Computed values

According to DD-PBE0 on HSE06 geometries, a zinc-for-lanthanum substitution in A-type lanthanum(III) oxide (charge +1, spin 1, about Cs symmetry, nucleus: La with 7 O at 2.35 to 2.81 Å, 2.76 Å from the atom with the most spin, mean of 2 alike) (remark: a lower, rearranged state exists; the isotropic part lacks core polarization) has a ¹³⁹La isotropic hyperfine coupling constant of -6.99 MHz and a lanthanum-139 axial hyperfine parameter b (with A∥ = a + 2b) of -0.62 MHz.